Simulation summary

Formula & Symmetry & Case & Method & Remark & Result \\
\hline
ordered W$_{0.5}$Mo$_{1.5}$CuAl$_5$ & Cmmm & neutral copper-on-molybdenum antisite (next to 12 Al), 32-atom cell & HSE06 hybrid DFT & - & density of states within about 0.4 eV of the Fermi level 0.154 states/eV per atom \\
TiTa$_2$Nb$_5$C$_4$ & P3m1 & substitutional scandium impurity at the titanium site, 1 in 4 & r2SCAN+rVV10 & - & density of states within about 0.4 eV of the Fermi level 0.488 states/eV per atom \\
AgIn$_2$ & Fm-3m & neutral silver monovacancy, 24-atom cell & HSE06 hybrid DFT & doubtful & density of states within about 0.4 eV of the Fermi level 0.320 states/eV per atom \\
Ca2ScRh7P3 & I-4m2 & neutral P vacancy (4-fold site), 26-atom cell & HSE12s & - & density of states within about 0.4 eV of the Fermi level 0.492 states/eV per atom \\
Hf$_2$Zr$_2$Ni$_3$As$_8$ & P-4m2 & - & WC & - & density of states within about 0.4 eV of the Fermi level 0.430 states/eV per atom \\
fluorite-type AuIn$_2$ & - & - & MS0 & doubtful & density of states within about 0.4 eV of the Fermi level 0.299 states/eV per atom \\
Ta$_3$NbV & C2/m & substitutional tungsten impurity at the tantalum site (next to 2 Nb, 8 Ta and 4 V), 16.7% W & WC & - & density of states within about 0.4 eV of the Fermi level 1.301 states/eV per atom \\
RhIn2S4 & Imma & P substituting for S (next to 3 In and 1 Rh), 1 in 16 & r2SCAN+SOC & - & density of states within about 0.4 eV of the Fermi level 0.247 states/eV per atom \\
ordered Hf$_{0.75}$Ti$_{0.25}$Se$_2$ & P2/m & substitutional arsenic impurity at the selenium site (site 3 of 4), 4.17% As & HSE06+D3(BJ) & - & density of states within about 0.4 eV of the Fermi level 0.147 states/eV per atom \\
uranium trisilicide (USi$_3$) & Pm-3m & substitutional hafnium impurity at the uranium site, 25% Hf & r2SCAN+SOC & - & density of states within about 0.4 eV of the Fermi level 0.626 states/eV per atom \\
SrZrCu$_{10}$ & Pmmm & substitutional palladium impurity at the copper site (site 2 of 5), 1 in 20 & r2SCAN meta-GGA & - & density of states within about 0.4 eV of the Fermi level 0.508 states/eV per atom \\
D022 VAl3 & I4/mmm & - & LAK & - & density of states within about 0.4 eV of the Fermi level 0.242 states/eV per atom \\
BaMg$_2$AgGe & I4mm & - & vdW-DF-cx & - & density of states within about 0.4 eV of the Fermi level 0.445 states/eV per atom \\
PuO & R-3m & neutral oxygen monovacancy, 28-atom cell & DFT (PBEsol) & doubtful & density of states within about 0.4 eV of the Fermi level 1.844 states/eV per atom \\
WN & Pm-3m & C substituting for N, 1 in 12 & DFT (PBEsol) & - & density of states within about 0.4 eV of the Fermi level 0.294 states/eV per atom \\
Sn2GeSi & P63mc & - & revTPSS & - & density of states within about 0.4 eV of the Fermi level 0.222 states/eV per atom \\
molybdenum monophosphide (MoP) & P3m1 & substitutional tantalum impurity at the molybdenum site, 1 in 18 & DFT (PBEsol) & - & density of states within about 0.4 eV of the Fermi level 0.412 states/eV per atom \\
Mo4Cr5 & I4/mmm & neutral Cr vacancy (8-fold site), 27-atom cell & HSE06 hybrid DFT & - & density of states within about 0.4 eV of the Fermi level 0.513 states/eV per atom \\
hexagonal zirconium monophosphide & P6$_3$/mmc & - & DFT (PBEsol) & - & density of states within about 0.4 eV of the Fermi level 0.301 states/eV per atom \\
Sc$_{10}$CoNi & P-1 & - & r2SCAN meta-GGA & - & density of states within about 0.4 eV of the Fermi level 1.186 states/eV per atom; energy of mixing from Sc5Co and Sc5Ni in the C2/m structure -0.668 meV/atom \\
La$_3$Co$_3$Sb & P6$_3$/m & substitutional bismuth impurity at the antimony site, 1 in 4 & r2SCAN meta-GGA & doubtful: the cells may differ in a second way, such as a distortion that only some of them made, so their differences needn't come from the stated change & density of states within about 0.4 eV of the Fermi level 0.831 states/eV per atom; spin polarisation near the Fermi level -34.19 %; net spin moment of the cell 10.88 μB; largest spin moment on one atom 1.695 μB \\
ordered Ta$_2$Ga$_{0.5}$Al$_{0.5}$C & P-6m2 & - & HSE06 hybrid DFT & - & density of states within about 0.4 eV of the Fermi level 0.270 states/eV per atom \\
Ti$_5$Sn$_3$O & P6$_3$/mcm & neutral tin-on-titanium antisite (8-fold site), 36-atom cell & SG4 & - & density of states within about 0.4 eV of the Fermi level 0.717 states/eV per atom \\
Mo$_6$SnSe$_8$ & R-3 & substitutional gallium impurity at the tin site, 1 in 4 & DFT-LDA & - & density of states within about 0.4 eV of the Fermi level 0.482 states/eV per atom \\
Nb$_4$MoSi$_3$ & C2/c & - & HSE03 & - & density of states within about 0.4 eV of the Fermi level 0.495 states/eV per atom \\
Zr$_5$P$_2$Se$_4$ & C2/m & neutral selenium monovacancy (6-fold site), 33-atom cell & r2SCAN+D3(BJ) & - & density of states within about 0.4 eV of the Fermi level 0.422 states/eV per atom \\
Cu4O3 & I41/amd & Cl substituting for O (site 1 of 2), 1 in 12 & r2SCAN meta-GGA & - & density of states within about 0.4 eV of the Fermi level 0.265 states/eV per atom; spin polarisation near the Fermi level -37.52 %; net spin moment of the cell 6.878 μB; largest spin moment on one atom 0.612 μB \\
Nb9BiS17 & R3m & - & rVV10 & - & density of states within about 0.4 eV of the Fermi level 0.504 states/eV per atom \\
Zr$_4$NiGa & P4/mcc & - & DFT (PBEsol) & - & density of states within about 0.4 eV of the Fermi level 1.226 states/eV per atom; elastic constant C11 171.7 GPa; elastic constant C12 107.7 GPa; elastic constant C13 93.47 GPa; elastic constant C33 154.5 GPa; elastic constant C44 22.59 GPa \\
NbPt$_2$ & Fmmm & - & r2SCAN meta-GGA & - & density of states within about 0.4 eV of the Fermi level 0.420 states/eV per atom \\
TaVSi$_2$As$_2$ & P4mm & - & AM05 & - & density of states within about 0.4 eV of the Fermi level 0.294 states/eV per atom \\
Fe3PtNi4 & R-3m & neutral Pt vacancy, 32-atom cell & r2SCAN meta-GGA & - & density of states within about 0.4 eV of the Fermi level 0.774 states/eV per atom; spin polarisation near the Fermi level -65.57 %; net spin moment of the cell 49.09 μB; largest spin moment on one atom 3.092 μB \\